Computed values

Calculations on a Zr<sub>6</sub>CN<sub>5</sub>(010) slab in Cmmm, orthorhombic (6.9 Å film) with MACE-MPA-0 (machine-learned potential) yield a surface energy γ of 1.48 J m-2.
With LDA, we obtain for a MoP(10-10) slab in P6<sub>3</sub>/mmc, hexagonal (5.5 Å film) a surface energy γ of 1.93 J m-2.
With PET-OMat-S (machine-learned potential), we obtain for a h-WO<sub>3</sub>(11-20) slab in P6/mmm, hexagonal (8.6 Å film) a surface energy γ of 1.32 J m-2.
Calculations on the (001) surface of NiSeS in P21/c (8.6 Å film) with PET-OMat-S (machine-learned potential) yield a surface energy γ of 0.22 J m-2.
With LDA, we obtain for a ScNbSi<sub>2</sub>(010) slab in Pmn2<sub>1</sub>, orthorhombic (6.9 Å film) (remark: doubtful: it includes the strain energy of another functional's geometry) a surface energy γ of 2.03 J m-2.
With PBEsol, we obtain for a CoNiCu(11-20) slab in P3m1, trigonal (3.7 Å film) a surface energy γ of 2.49 J m-2.
Calculations on a Fe<sub>2</sub>CoPd(110) slab in P4/mmm, tetragonal (7.6 Å film) with EAM (force field) yield a surface energy γ of 1.74 J m-2.
With PET-OMat-S (machine-learned potential), we obtain for a Zn<sub>3</sub>Ge(100) slab in I4/mmm, tetragonal (6.0 Å film) a surface energy γ of 0.60 J m-2.